Compound, Symmetry, System, Functional, Remark, Result
MnRhGe, P-62m, "-3% uniaxial strain along [1-100], other dimensions held", PBEsol, -, "density of states within about 0.2 eV of the Fermi level 0.565 states/eV per atom; spin polarisation near the Fermi level -37.05 %; largest spin moment on one atom 3.419 μB; uniaxial stress, positive in tension -8.060 GPa"
SbPbS2, "P63/mmc, No. 194", -, r²SCAN, -, density of states within about 0.2 eV of the Fermi level 0.297 states/eV per atom
K2BiNbO6, "Pm, No. 6", on the lattice of K2TaNbO6, PBEsol, -, density of states within about 0.2 eV of the Fermi level 0.125 states/eV per atom
TiCr3N4, "Pm-3m, No. 221", -, r²SCAN, not the ground state, density of states within about 0.2 eV of the Fermi level 0.186 states/eV per atom; spin polarisation near the Fermi level -20.98 %; shear modulus (Hill average) 194.2 GPa; Young's modulus (Hill average) 471.5 GPa; elastic constant C11 586.0 GPa; elastic constant C12 119.2 GPa
Ga3N2Sb, P3m1, -, LDA+SOC, "doubtful: the k-mesh, or the interpolation on it, may be too coarse", density of states within about 0.2 eV of the Fermi level 0.185 states/eV per atom
Mo4Ag, "I4/mmm, No. 139", -, PBEsol, -, density of states within about 0.2 eV of the Fermi level 0.922 states/eV per atom
Mn2CoFe, "P4/mmm, No. 123", -, PBEsol, -, density of states within about 0.2 eV of the Fermi level 0.949 states/eV per atom; mean Fermi velocity 2.315 10⁵ m/s; spin polarisation near the Fermi level 75.58 %; largest spin moment on one atom 2.307 μB
LaY, "P-6m2, No. 187", at 2 GPa, r²SCAN, -, density of states within about 0.2 eV of the Fermi level 1.606 states/eV per atom
NiAl, "R-3m, No. 166", +4.5% biaxial strain in the (0001) plane, PBEsol, -, "density of states within about 0.2 eV of the Fermi level 0.392 states/eV per atom; mean Fermi velocity 6.638 10⁵ m/s; energy relative to the unstrained cell 39.47 meV/atom; mean in-plane stress, positive in tension 10.51 GPa"
FePtPdNi, "Pmmm, No. 47", +2.4% biaxial strain in the (100) plane, PBEsol, -, "density of states within about 0.2 eV of the Fermi level 0.883 states/eV per atom; spin polarisation near the Fermi level -59.19 %; largest spin moment on one atom 3.143 μB; energy relative to the unstrained cell 10.61 meV/atom; mean in-plane stress, positive in tension 5.208 GPa"
ReSeS, -, "two-dimensional (2D) nanosheet, on the lattice of TaSeS", PBEsol, -, density of states within about 0.2 eV of the Fermi level 0.698 states/eV per atom
ordered Hf0.5Zr0.25Ti0.25Si, "Pm, No. 6", -, PBE, -, density of states within about 0.2 eV of the Fermi level 0.264 states/eV per atom